First-principles data

zinc blende Al0.67Sc0.33N with Hf on 6.25% of the cation sites and compensating vacancies on 2.08% of the cation sites, stress-free, one quasi-random Al28Sc16Hf3N48 cell / r2SCAN+rVV10 (remark: the same calculation in HSE06 missed its lab check) / calculated band gap (counting any defect levels): 2.11 eV